Computed values

According to r2SCAN+rVV10//rev-vdW-DF2, HfGa2-type TiAl2 has a formation enthalpy at 298 K including harmonic vibrational contributions of -0.478 eV/atom. According to optB88-vdW//rev-vdW-DF2, fluorite-type CoSi2 has a formation enthalpy at 298 K including harmonic vibrational contributions of -0.361 eV/atom. At the r2SCAN+rVV10//rev-vdW-DF2 level, triclinic molybdenum chloride (MoCl5) (P-1, triclinic) (remark: not checked against measurements; has imaginary modes; open d shells are described poorly without a U) shows a ΔHf(298 K) from Mo(s) and Cl2(g, 1 bar), harmonic approximation of -1.085 eV/atom. According to optB88-vdW//rev-vdW-DF2, NiO2 (R-3m) (remark: not checked against measurements) has a ΔHf(298 K) from Ni(s) and O2(g, 1 bar), harmonic approximation of -0.856 eV/atom.